DFT results

At the HSE06 level, a Ba(Sr) center in SrCa₂Ga₂ (I4/mmm) (site fraction 1/5) shows a substitution energy of -0.08 eV.
At the BEEF-vdW level, a Pd(Ir) center (next to 4 Ir, 6 Ta and 2 W) in Ta₃WIr₄ (Pmmm) (site fraction 1/16) (remark: doubtful: it includes the strain energy of another functional's geometry) shows a substitution energy of 0.70 eV.
According to r2SCAN, a Cu(Ga) center (9-fold site) in Sr₂Ga₂Al (C2/m) (site fraction 1/12) has a substitution energy of 0.96 eV.
According to HSE06, a Pd(Cd) center in stannite Cu₂CdSiTe₄ (I4̄2m) (site fraction 1/4) (remark: doubtful: it includes the strain energy of another functional's geometry) has a substitution energy of 1.12 eV.
According to r2SCAN+rVV10, a Ni(Pt) center in fluorite-type PtSn₂ (site fraction 1/8) has a substitution energy of 0.95 eV.
At the PBEsol level, a Zn(In) center (6-fold site) in Ni₃AgIn₂ (P6̄m2) (site fraction 1/12) shows a substitution energy of 0.54 eV.
According to PET-OMat-S (machine-learned potential), a Zn(Al) center in Zr₃CuAl₃Si₂ (P31m) (site fraction 1/9) has a substitution energy of 0.23 eV.
According to r2SCAN, a Sr(K) center in Rb₄K₂Fe₂O₅ (Cm) (site fraction 1/4) (remark: doubtful: it includes the strain energy of another functional's geometry) has a substitution energy of -0.20 eV.
At the PBEsol level, a Se(As) center (site 2 of 6) in In₃Ga₅P₂As₆ (Cm) (site fraction 1/18) (remark: doubtful) shows a substitution energy of -0.01 eV.
At the HSE06 level, a Si(Cu) center in L12 AuCu₃ (Pm3̄m) (site fraction 1/24) shows a substitution energy of 0.23 eV.
According to r2SCAN, a Sr(Ba) center in BaZnGa (P6₃/mmc) (site fraction 1/8) has a substitution energy of -0.04 eV.
At the HSE06 level, Ge substituting for As (site 2 of 4) in In3B2As4Sb (P1) (1 in 16) (remark: doubtful: it includes the strain energy of another functional's geometry) shows a substitution energy of 1.38 eV.